lithium bromide, slab cut parallel to the (001) plane, ≈14 Å thick, Li → Ag substitution at the outermost Li sites
functional: PBE+D3(BJ)
ionization energy: 4.8 eV

lithium hydrosulfide in Pmc21, substitutional phosphorus on the sulfur site (P_S) (site 1 of 2), 1 in every 8 substituted
functional: PBEsol
net spin magnetization integrated over the cell: 1 Bohr magnetons
highest spin moment of any atom: 0.284 Bohr magnetons

AlInN2 in P3m1, neutral nitrogen vacancy (V_N) (next to 1 Al and 3 In), 36-atom supercell
functional: PBEsol
remark: doubtful
net spin magnetization integrated over the cell: 0.370 Bohr magnetons
highest spin moment of any atom: 0.020 Bohr magnetons

Al3Ga2P2As3 in Imm2, (100) surface, d_slab = 4.0 Å
functional: HSE06@PBE
calculated smallest direct gap: 2.624 eV

Hf6C5 in C2/m
functional: SevenNet-0 (machine-learned potential)
compression modulus: 208 GPa

1T-PtSe2 in P-3m1, Cl substituting for Se, 1 in 18
functional: PBE
density of states N(E) averaged over approximately EF ± 0.4 eV: 0.296 states/eV per atom

chalcopyrite zinc germanium arsenide, neutral arsenic vacancy (V_As), 32-atom supercell
functional: LDA
remark: doubtful
net spin magnetization integrated over the cell: 0.000 Bohr magnetons
highest spin moment of any atom: 0.000 Bohr magnetons

Al5Ga2InN8 in P-42m, substitutional cadmium on the aluminum site (Cd_Al) (site 2 of 2), 1 in every 10 substituted
functional: PBE+D3
remark: doubtful: it includes the strain energy of another functional's geometry
energy of substitution: 5.7 eV

Y2LuScO6 in R3, Cd substituting for Y (site 2 of 2), 1 in 8
functional: PBE
unit cell dimension a: 5.657 Å
c: 14.78 Å
⟨d⟩ from the doped site to its 6 NNs: 2.364 Å
change in cell volume per atom: 0.049 %

Ga3AlN4 in P3m1, P substituting for N (site 1 of 4), 1 in 16
functional: PBEsol
unit cell dimension a: 3.206 Å
c: 10.44 Å
⟨d⟩ from the doped site to its 4 NNs: 2.181 Å
change in cell volume per atom: 4.286 %

Nb3Sr2BaO9 in P-3m1
functional: LDA
calculated E_gap: 0.0 eV

PdMg3 in Pm-3m, (111) surface, 9.6 Å film
functional: EAM (force field)
surface formation energy: 0.6 J m-2

wurtzite aluminum phosphide, (11-20) surface, d_slab = 3.9 Å
functional: SevenNet-l3i5 (machine-learned potential)
surface formation energy: 0.7 J m-2

tetragonal zirconium oxysulfide in P4/nmm, (100) surface, d_slab = 9.0 Å
functional: PBE
electron affinity χ: 4.3 eV

WSnLi8O8 in P-1
functional: MACE-MPA-0 (machine-learned potential)
polycrystalline shear modulus in the Voigt-Reuss-Hill approximation: 36.46 GPa
Hill-averaged Young's modulus: 92.32 GPa
frequency of the highest optical mode at Γ in the computed cell: 667.8 cm-1

CuPt-ordered Ga2AsSb
functional: LDA
remark: doubtful
density of states N(E) averaged over approximately EF ± 0.2 eV: 0.038 states/eV per atom